Computed values

TlPb2Ta3O10 (P4/mmm); r²SCAN; electron effective mass m* 0.46 m₀
K2Pt(PO4)2 (P-3); r²SCAN; electron effective mass m* 20.00 m₀
Ga2Te2S (Imm2); r²SCAN+rVV10; electron effective mass m* 0.33 m₀
NaCdPO4 (Pnma); r²SCAN; electron effective mass m* 0.45 m₀